Computed values

gamma-TiAl (P4/mmm), +1% uniaxial strain along [100] / MACE-MPA-0 (machine-learned potential) / total energy per atom referenced to zero strain 0.820 meV/atom / stress along the uniaxial loading direction (positive for tension) 1.604 GPa